Calculated properties

Within r2SCAN+U shifted to the HSE06 gap, RbNiScF6 [Imma] is found to have a refractive index along the a axis at 589 nm of 1.47, a refractive index for 589 nm light polarised parallel to the b-axis of 1.45 and an index of refraction along c at a wavelength of 589 nm of 1.46.

Ba₃Ac₂PuN₆ [#12] was studied in r2SCAN meta-GGA, where its magnetic polarization J equals 0.096 T.